First-principles data

Re incorporated on the Ta sublattice in L12 TaCo$_{3}$ (on 1 of 8 sublattice sites) was studied in r²SCAN, where its a-axis length equals 3.594 Å, its average nearest-neighbor distance at the 12-coordinate dopant site equals 2.496 Å and its relative change in mean atomic volume equals -0.720 %.
Within HSE, the indium chromium oxide InCrO$_{3}$ [R-3] is found to have an a-axis length of 5.223 Å, a c of 14.12 Å, a density of 6.417 g/cm3, a ⟨d$_{NN}$⟩ of 2.019 Å and a minimum nearest-neighbour distance of 2.001 Å.
Na incorporated on the Ta sublattice in tantalum silicide TaSi$_{2}$ [P3$_{2}$12] (on 1 of 9 sublattice sites) was studied in r²SCAN, where its a-axis length equals 4.778 Å, its c equals 6.640 Å, its average nearest-neighbor distance at the 10-coordinate dopant site equals 2.739 Å and its relative change in mean atomic volume equals 1.307 %.
Within r²SCAN, S incorporated on the Sb sublattice (site 1 of 7) in In$_{7}$GaAsSb$_{7}$ [Cm] (on 1 of 21 sublattice sites) is found to have an a-axis length of 7.896 Å, a b of 4.556 Å, a c of 29.79 Å, an average nearest-neighbor distance at the 4-coordinate dopant site of 2.692 Å and a relative change in mean atomic volume of -0.706 %.
Within r²SCAN, La substituting for Zr in ZrW2O8 [Pmn21] (1 in 4) is found to have an a-axis length of 6.049 Å, a b of 7.307 Å, a c of 9.307 Å, an average nearest-neighbor distance at the 6-coordinate dopant site of 2.378 Å and a relative change in mean atomic volume of 3.248 %.
Pd incorporated on the Ta sublattice (site 1 of 2) in 4Hb-TaS$_{2}$ (on 1 of 12 sublattice sites) was studied in r²SCAN+D3(BJ), where its a-axis length equals 3.354 Å, its c equals 23.72 Å, its average nearest-neighbor distance at the 6-coordinate dopant site equals 2.477 Å and its relative change in mean atomic volume equals 0.656 %.
Cu incorporated on the Ni sublattice in intermetallic HfPdNiAl [P6$_{3}$mc] (on 1 of 8 sublattice sites) was studied in r²SCAN, where its a-axis length equals 4.171 Å, its c equals 8.285 Å, its average nearest-neighbor distance at the 11-coordinate dopant site equals 2.716 Å and its relative change in mean atomic volume equals 0.370 %.
intermetallic MgLaNi$_{2}$Ga$_{2}$ [P-3m1] was studied in r²SCAN, where its a-axis length equals 4.201 Å, its c equals 7.067 Å, its density equals 6.456 g/cm3, its ⟨d$_{NN}$⟩ equals 2.606 Å and its minimum nearest-neighbour distance equals 2.455 Å.
Within r²SCAN, the rubidium thallium cadmium selenide RbTlCdSe$_{2}$ [C2/m] is found to have an a-axis length of 17.78 Å, a b of 4.437 Å, a c of 10.08 Å and a conventional-cell β of 120.2 degrees.
Within GGA-PBEsol, F incorporated on the N sublattice (site 1 of 4) in zirconium titanium nitride ZrTi$_{6}$N$_{7}$ [R-3m] (F doping level: 4.76%) is found to have an a-axis length of 3.012 Å, a c of 52.06 Å, an average nearest-neighbor distance at the 6-coordinate dopant site of 2.350 Å and a relative change in mean atomic volume of 0.845 %.
intermetallic CrPd$_{3}$Au [C2/c] was studied in r²SCAN (remark: not the ground state), where its a-axis length equals 4.793 Å, its b equals 14.10 Å, its c equals 4.784 Å, its density equals 12.24 g/cm3, its ⟨d$_{NN}$⟩ equals 2.760 Å and its conventional-cell β equals 107.5 degrees.
Within HSE, P incorporated on the O sublattice (4-fold site) in lutetium tantalum oxide LuTaO$_{4}$ [P2/c] (on 1 of 16 sublattice sites) is found to have an a-axis length of 5.044 Å, a b of 5.969 Å, a c of 5.402 Å, a mean shortest interatomic distance from the doping site of 2.456 Å and a relative change in mean atomic volume of 8.253 %.
Within GGA-PBEsol, S incorporated on the Se sublattice (next to 3 Cd and 3 Pb) in Pb$_{4}$CdSe$_{2}$Te$_{3}$ [Cm] (on 1 of 6 sublattice sites) is found to have an a-axis length of 7.612 Å, a b of 4.388 Å, a c of 18.01 Å, an average nearest-neighbor distance at the 6-coordinate dopant site of 2.920 Å and a relative change in mean atomic volume of -0.663 %.
Within r²SCAN, Cs$_{2}$TaF$_{2}$Br$_{4}$ [C2/m] is found to have an a-axis length of 10.17 Å, a b of 10.86 Å and a c of 7.383 Å.
Within r²SCAN, Se on the P site (8-fold site) in tetragonal CsZn4P3 [P4/mmm] (site fraction 1/12) is found to have an a-axis length of 4.134 Å, a c of 10.26 Å, an average nearest-neighbor distance at the 8-coordinate dopant site of 2.736 Å and a relative change in mean atomic volume of 2.230 %.
Within HSE, Ti incorporated on the Pt sublattice in a sheet of platinum telluride PtTe$_{2}$ (on 1 of 12 sublattice sites) is found to have an a-axis length of 3.945 Å, a geometric thickness (center to center of the outermost atoms) of 3.357 Å, an average nearest-neighbor distance at the 6-coordinate dopant site of 2.785 Å and a relative change in area per atom of -1.278 %.